{"formula": "GeSi2N4", "sg": "Fd-3m", "xc": "SCAN", "calculated electronic band gap [eV]": 3.65}
{"formula": "barium hafnium zirconium oxide Ba2HfZrO6", "sg": "P4/mmm", "xc": "PBE0@PBE", "calculated electronic band gap [eV]": 5.89}